Simulation summary

Within PBEsol, germanium incorporated on the gallium sublattice (GeGa) (site 3 of 3) in triclinic ordered In$_{0.625}$Ga$_{0.375}$Sb (space group P1) (substituted fraction x = 1/6) (remark: doubtful) is found to have a ΔE$_{sub}$ of 0.79 eV. Silver incorporated on the cobalt sublattice (AgCo) in hexagonal CoTiSi (space group P-62m) (substituted fraction x = 1/9) was studied in LDA (remark: doubtful: it includes the strain energy of another functional's geometry), where its ΔE$_{sub}$ equals 1.78 eV. Within HSE06, bismuth incorporated on the germanium sublattice (BiGe) in chalcopyrite-type zinc germanium phosphide (substituted fraction x = 1/16) (remark: doubtful: it includes the strain energy of another functional's geometry) is found to have a ΔE$_{sub}$ of 2.32 eV. Tin incorporated on the indium sublattice (SnIn) in trigonal Al$_4$InBAs$_6$ (space group P3m1) (substituted fraction x = 1/4) was studied in r2SCAN, where its ΔE$_{sub}$ equals 1.13 eV. Pb substituting for Ga in Co5Ni2Ga (space group Amm2) (1 in 4) was studied in PET-OMat-S (machine-learned potential), where its ΔE$_{sub}$ equals 2.56 eV. Within PET-OMat-S (machine-learned potential), As substituting for P in TiNi4P2 (space group P42/mnm) (1 in 8) is found to have a ΔE$_{sub}$ of 1.07 eV. Germanium incorporated on the arsenic sublattice (GeAs) (site 1 of 2) in tetragonal ordered Ca$_4$As$_{2.5}$P$_{0.5}$ (space group I-4) (substituted fraction x = 1/10) was studied in HSE06, where its ΔE$_{sub}$ equals 1.38 eV. P substituting for S (site 2 of 3) in Cr5S8 (space group C2/m) (1 in 16) was studied in PBEsol (remark: not the ground state), where its ΔE$_{sub}$ equals 1.17 eV. Manganese incorporated on the nickel sublattice (MnNi) in tetragonal NiSc$_2$La (space group P4/mmm) (substituted fraction x = 1/8) was studied in r2SCAN, where its ΔE$_{sub}$ equals 1.58 eV. Within SevenNet-0 (machine-learned potential), tin incorporated on the gallium sublattice (SnGa) (site 3 of 4) in monoclinic AlGa$_2$AsSb$_2$ (space group Pm) (substituted fraction x = 1/8) is found to have a ΔE$_{sub}$ of 0.49 eV. Within MACE-MPA-0 (machine-learned potential), calcium incorporated on the copper sublattice (CaCu) in chalcopyrite copper gallium sulfide (substituted fraction x = 1/10) is found to have a ΔE$_{sub}$ of -2.11 eV. Within r2SCAN, a S-for-Cl substitution in InAgCs2Cl6 (space group I4/mmm) (1 of 18 replaced) is found to have a ΔE$_{sub}$ of 2.90 eV. Niobium incorporated on the titanium sublattice (Nb$_{Ti}$) in rhombohedral Mo$_2$VTiO$_6$ (space group R3) (substituted fraction x = 1/4) was studied in r²SCAN+rVV10 (remark: doubtful: the cells may differ in a second way, such as a distortion that only some of them made, so their differences needn't come from the stated change), where its ΔE$_{sub}$ equals 1.13 eV. Within MACE-MPA-0 (machine-learned potential), cobalt incorporated on the iridium sublattice (CoIr) (site 2 of 3) in orthorhombic GaIr$_3$La$_4$ (space group Pmm2) (substituted fraction x = 1/12) is found to have a ΔE$_{sub}$ of 1.35 eV. Molybdenum incorporated on the niobium sublattice (MoNb) in orthorhombic PdNb$_2$ (space group Fmmm) (substituted fraction x = 1/18) was studied in PBEsol, where its ΔE$_{sub}$ equals 0.16 eV. Within PBEsol, tungsten incorporated on the plutonium sublattice (WPu) in tetragonal PuGe$_3$ (space group P4/mmm) (substituted fraction x = 1/8) is found to have a ΔE$_{sub}$ of 4.78 eV.